- Hf₂Zr₃C₂N₃ (I4/mmm): PET-OMat-S (machine-learned potential) shear modulus (Hill average) 157.1 GPa, Young's modulus (Hill average) 386.1 GPa, elastic constant C11 441.1 GPa, elastic constant C12 164.1 GPa, elastic constant C13 108.5 GPa, elastic constant C33 492.2 GPa
- UAl3 (Pm-3m): HSE06 hybrid DFT (remark: not the ground state) density of states within about 0.2 eV of the Fermi level 0.379 states/eV per atom, spin polarisation near the Fermi level 16.89 %, largest spin moment on one atom 2.345 μB
- WSe₃ (P2₁/m): r2SCAN+rVV10 calculated band gap 0.00 eV
- Nb₂CN (P6̄m2): r2SCAN meta-GGA lattice constant a 3.005 Å, lattice constant c 17.19 Å
- FeAsO4 (C2), Co substituting for Fe, 1 in 4: DFT-LDA net spin moment of the cell 1 μB, largest spin moment on one atom 3.991 μB
- LaCo (R3̄m), Ni-for-Co substitution (NiCo), 1/14 substitution: WC (remark: doubtful: it includes the strain energy of another functional's geometry) substitution energy -0.32 eV
- Li₂Sn₃PbCl₁₀ (P1): MACE-MPA-0 (machine-learned potential) volume 30.3 Å³/atom
- Ba₃Sr₃Ca(0001) (P6₃/m), 3.4 Å thick film: HSE06 hybrid DFT work function 2.37 eV
- PdNi₇ (Fm3̄m), Au-for-Pd substitution (AuPd), 1/4 substitution: DFT (PBEsol) density of states within about 0.4 eV of the Fermi level 1.519 states/eV per atom, largest spin moment on one atom 0.710 μB
- VRh₃(111) (Pm3̄m), 4.3 Å thick film: MVS density of states within about 0.2 eV of the Fermi level 1.277 states/eV per atom
- RbSrSb(100) (P4/nmm), 5.6 Å thick film: HSE06 hybrid DFT calculated band gap 1.11 eV
- CdS (Pmmn), (010) surface, 19.1 Å film: HSE06 hybrid DFT mean distance to the nearest neighbour 2.523 Å, distance between the film's outermost nuclei 17.08 Å, shortest distance between two atoms 2.467 Å
- Hf2ZrTaSi2 (Fmm2): r2SCAN meta-GGA energy of formation -0.74 eV/atom
- Sc5As4S (I4/m), (110) surface, 12.0 Å film: DFT-LDA density of states within about 0.2 eV of the Fermi level 0.230 states/eV per atom
- Sr3YPd8 (Cm): r2SCAN meta-GGA lattice constant a 9.563 Å, lattice constant b 5.521 Å, lattice constant c 9.562 Å
- ScZr₂Zn₆(101̄0) (P6/mmm), 12.8 Å thick film: vdW-DF2 density of states within about 0.2 eV of the Fermi level 1.044 states/eV per atom